Calculated properties

Laves phase Bi2Cs (Fd-3m, No. 227) was studied in PBE, where its average volume per atom equals 39.8 Å3/atom. Within PBEsol, monoclinic HfCrCN (Cm, No. 8) is found to have an average volume per atom of 10.2 Å3/atom. Within PBE, trigonal Cd4S3Se (P3m1, No. 156) is found to have an average volume per atom of 27.2 Å3/atom. Within MACE-MPA-0+D3(BJ) (machine-learned potential), orthorhombic MoWSe4 (Pmma, No. 51) (under biaxial strain of +2% in the (100) plane) is found to have an average volume per atom of 21.2 Å3/atom. InGaN2 (P3m1) (at 6 GPa) was studied in GFN1-xTB (tight binding), where its average volume per atom equals 14.1 Å3/atom. Within PET-OMAD-S+D3(BJ) (machine-learned potential), monoclinic Sb2As2Se3Te3 (Pm, No. 6) (uniaxial strain ε = +1.2% along [100]) is found to have an average volume per atom of 25.6 Å3/atom. Within PBEsol, monoclinic Ni2CoHfSi4 (Pm, No. 6) (under an applied pressure of 10 GPa) is found to have an average volume per atom of 12.2 Å3/atom. Within LDA, rhombohedral MoSnLi2O6 (R-3, No. 148) (under biaxial strain of -4.5% in the (0001) plane) is found to have an average volume per atom of 9.7 Å3/atom. Within revPBE, GaInAsSb (R3m) is found to have an average volume per atom of 31.1 Å3/atom. Within PBEsol, trigonal VTiHfN3 (P-3m1, No. 164) (P-3m1 atomic arrangement with 0% mixed pairs) is found to have an average volume per atom of 9.7 Å3/atom. rhombohedral CdPbSSe (R3m, No. 160) (under an applied pressure of 1 GPa) was studied in PBEsol, where its average volume per atom equals 23.5 Å3/atom. cubic Al3BAs4 (P-43m, No. 215) was studied in PBEsol+D3, where its average volume per atom equals 20.4 Å3/atom. cubic CuK2AsCl6 (Fm-3m, No. 225) was studied in SevenNet-l3i5 (machine-learned potential), where its average volume per atom equals 25.5 Å3/atom. tetragonal PbZrBa2O6 (P4/mmm, No. 123) was studied in PBEsol, where its average volume per atom equals 15.3 Å3/atom. hexagonal WTaSe4 (P-6m2, No. 187) was studied in r2SCAN+rVV10, where its average volume per atom equals 21.5 Å3/atom. Within PBEsol, orthorhombic Hf3SiO8 (Immm, No. 71) is found to have an average volume per atom of 11.2 Å3/atom. Within MACE-MPA-0 (machine-learned potential), rhombohedral Bi5Sb3 (R3m, No. 160) (under an applied pressure of 1.5 GPa) is found to have an average volume per atom of 33.8 Å3/atom. orthorhombic HfGeTi2O8 (Pmm2, No. 25) was studied in r2SCAN, where its average volume per atom equals 11.3 Å3/atom. Within PBEsol, orthorhombic Ni4SiGe3 (Pmn2_1, No. 31) (uniaxial strain ε = +3% along [001]) is found to have an average volume per atom of 12.9 Å3/atom. monoclinic SnSi5C6 (C2, No. 5) (under an applied pressure of 10 GPa) was studied in LDA, where its average volume per atom equals 10.5 Å3/atom. Within PBEsol, defect chalcopyrite zinc gallium selenide (under biaxial strain of -1% in the (001) plane) is found to have an average volume per atom of 23.3 Å3/atom. Within PBEsol, monoclinic Pd4GeSi3 (P2_1, No. 4) is found to have an average volume per atom of 14.9 Å3/atom. Within PET-OMAD-S+D3(BJ) (machine-learned potential), monoclinic Ti3HfO8 (P2, No. 3) is found to have an average volume per atom of 10.4 Å3/atom. orthorhombic PtGd2B10 (Pbam, No. 55) was studied in PBE+U, where its average volume per atom equals 10.5 Å3/atom. cubic SnCoLa2O6 (Fm-3m, No. 225) was studied in MACE-MPA-0 (machine-learned potential), where its average volume per atom equals 13.0 Å3/atom. Within PBE+U, rhombohedral CrScB2O6 (R-3, No. 148) is found to have an average volume per atom of 9.7 Å3/atom. Within PBE, rhombohedral TiHfC (R3m, No. 160) is found to have an average volume per atom of 14.8 Å3/atom. tetragonal W2VGe3Si3 (I4mm, No. 107) was studied in PBEsol, where its average volume per atom equals 13.9 Å3/atom. Within MACE-MPA-0 (machine-learned potential), trigonal TaBiCs4Cl12 (P-3m1, No. 164) is found to have an average volume per atom of 40.3 Å3/atom. Within PBE, monoclinic GeSi2C3 (C2/m, No. 12) is found to have an average volume per atom of 12.4 Å3/atom. Within PBEsol, rhombohedral MnZnSSe (R3m, No. 160) is found to have an average volume per atom of 17.2 Å3/atom. Zr5C2N3 (R-3m) (-2.4% biaxial strain in the (0001) plane) was studied in PBEsol, where its average volume per atom equals 11.8 Å3/atom.